Simulation summary

Formula & System & Method & Remark & Result \\
\hline
reaction Ru(acac)2(CO)* → Ru(acac)(CO)* + acac* on Ru(0001) & acac: acetylacetonate & rev-vdW-DF2 & this method puts whole depositions too far uphill & ΔrE for separately adsorbed species -0.18 eV \\
α-cristobalite SiO2(101) surface with 4.9 single silanol groups/nm² & reaction O-AlEt2* + NH2 → O-AlEt(CH2CH2)* + NH3 (hydrogen abstraction by a radical; following O-H* + AlEt3 → O-AlEt2* + C2H6; the grafted Al is bonded to one O and one OH of the surface), slab area 1.63 nm² per cell & r2SCAN+rVV10 & not checked against measurements & E_rxn (non-interacting reactants to non-interacting products) -0.56 eV; energy of reaction with all products still adsorbed, relative to the isolated reactants -1.31 eV; gaseous product desorption energy 0.75 eV \\
splitting of CHCHO* into co-products HCO* and CH* on the (111) face of copper & - & optB88-vdW//rev-vdW-DF2 & not checked against measurements & ΔrE for separately adsorbed species 1.79 eV \\
Si0.5Ge0.5(100)-(2×1) with the dangling bond of each dimer atom saturated by one Cl & reaction B2H6 → B2H5* + H*, simulation cell cross-section 1.22 nm² & HSE06-D3(BJ)//r2SCAN+rVV10 & not checked against measurements; one random arrangement of the alloy & reaction energy from the separated reactants to the adsorbed products 0.55 eV \\
dehydrogenation of H2O2* to OOH* by adsorbed N,N'-dimethylacetamidinate to form the adsorbed amidine on Rh(111) & HMe-amd: N,N'-dimethylacetamidine, Me-amd: N,N'-dimethylacetamidinate & rev-vdW-DF2 & not checked against measurements; a bond is so stretched that an adsorbate may be little more than its pieces & ΔrE for separately adsorbed species -0.21 eV \\
dissociation of adsorbed SiHCl into adsorbed SiCl and an adsorbed H atom on Si-terminated IrSi(011) (axes b < a < c) & - & rev-vdW-DF2 & not checked against measurements & ΔrE for separately adsorbed species 0.06 eV \\
H-covered Si(110) surface, apart from the reacting sites & reaction SiH2CH3* → SiH* + CH4(g) (elimination from an adsorbed fragment; the group's CH3 leaves with one of its own H atoms) at two bonded surface atoms (Si-SiH2CH3 and Si-H), periodic surface cell, 1.25 nm² & ωB97M-V//r2SCAN+rVV10 & not checked against measurements & energy change of reaction, final state = separated products 2.00 eV; reaction energy with products still adsorbed 1.82 eV; product desorption energy 0.18 eV \\
ring-opening step cyclo[CCCHCHCH]* -> CHCHCHCC* on the Mo(111) surface & - & optB88-vdW//rev-vdW-DF2 & not checked against measurements & ΔrE for separately adsorbed species -0.26 eV \\
formation of N(CH3)2* and SiI2* from SiI2N(CH3)2* on (021)-oriented C49-TiSi2 with silicon termination (axis convention a < c < b) & - & rev-vdW-DF2 & not checked against measurements; an adsorbate has partly split & ΔrE for separately adsorbed species -0.25 eV \\
reaction MoI4* + SiCl3* → MoI3* + SiCl3I* on Si-terminated hexagonal MoSi2(10-11) & - & rev-vdW-DF2 & this method puts whole depositions too far uphill; the surface itself rearranges & ΔrE for separately adsorbed species 0.55 eV \\
a-Ta2O5 (4.7 OH/nm²) & reaction [C4H9O3P]H* + Ru(EtCp)2 → [C4H9O3P]Ru(EtCp)* + EtCpH (Ru(EtCp)2 = bis(ethylcyclopentadienyl)ruthenium) at a full inhibitor layer of butylphosphonic acid (bound by BuPO3H2 + OH* → PC4H10O3* + H2O; 4.7 per nm²), less one molecule per cell,, simulation cell cross-section 1.27 nm² & HSE06-D3(BJ)//r2SCAN+rVV10 & not checked against measurements; one patch of a glass that a learned potential made; the reference layer relaxed to a lower form; the separated products may be too high; the slab has a lower form & reaction energy to the fully separated products, referenced to the separated reactants 1.86 eV \\
reaction cyclo[CH2CH2CH2CH2CH]* → cyclo[CH2CH2CH2CHCH]* + H* on Si-terminated TiSi(210) (axes b < c < a) & - & rev-vdW-DF2 & not checked against measurements & ΔrE for separately adsorbed species 0.17 eV \\
amorphous MoO3 with 4.1 × 10¹⁴ OH/cm² (model of Mo native oxide) & reaction O-[C6H11]* + MoCl5 → O-MoCl4* + [C6H11]Cl at a full inhibitor layer of 3-hexyne (bound by hexyne + H* → C6H11*; 2.7 per nm²), less one molecule per cell,, simulation cell cross-section 1.46 nm² & r2SCAN+rVV10 & not checked against measurements; a structure isn't fully relaxed; one patch of a glass that a learned potential made & reaction energy from the separated reactants to the adsorbed products 0.14 eV \\
COOH* → CO* + OH* on N/Ti-terminated TiN(100) & - & r2SCAN+rVV10//rev-vdW-DF2 & not checked against measurements & ΔrE for separately adsorbed species -0.42 eV \\
splitting of chemisorbed SiHI2 into adsorbed SiHI and an iodine adatom on Si-terminated TaSi2(10-12) & - & optB88-vdW//rev-vdW-DF2 & not checked against measurements; the surface itself rearranges & ΔrE for separately adsorbed species -0.69 eV \\
CH3CHO(ads) → CH3CO(ads) + H(ads) on CoAl(110) with mixed Al/Co termination & - & RPBE//rev-vdW-DF2 & not checked against measurements & ΔrE for separately adsorbed species -0.59 eV \\